According to PBEsol, magnesium substituting for indium (site 2 of 2) in In<sub>2</sub>ScNaCl<sub>6</sub> in R3 (1 out of 8) has a substitution energy of -0.48 eV.
According to PBEsol, sodium substituting for silver in AgTi<sub>2</sub> in I4/mmm (1 out of 9) has a substitution energy of 1.72 eV.
According to PET-OMat-S (machine-learned potential), B substituting for Sn (site 2 of 3) in Sn3Ge4Si3 in Imm2 (1 in 9) has a substitution energy of 0.52 eV.
According to HSE06, Ca substituting for La in LaYbS3 in Cmcm (1 in 6) (remark: doubtful: it includes the strain energy of another functional's geometry) has a substitution energy of 1.33 eV.
At the WC level, calcium substituting for tin in Sn<sub>2</sub>Ru in I4/mcm (1 out of 16) (remark: doubtful: it includes the strain energy of another functional's geometry) shows a substitution energy of -0.49 eV.
According to HSE06, calcium substituting for strontium in Sr<sub>2</sub>H<sub>3</sub>NO<sub>6</sub> in P-62m (1 out of 4) (remark: doubtful: it includes the strain energy of another functional's geometry) has a substitution energy of 0.16 eV.
At the r2SCAN+D3(BJ)-ATM level, rubidium substituting for potassium (9-fold site) in InKBr<sub>3</sub> in P-3 (1 out of 8) (remark: doubtful: it includes the strain energy of another functional's geometry) shows a substitution energy of -0.11 eV.
At the vdW-DF-C09 level, antimony substituting for silicon in ilmenite-type ZnSiO<sub>3</sub> in R-3 (1 out of 8) (remark: doubtful: it includes the strain energy of another functional's geometry) shows a substitution energy of 6.90 eV.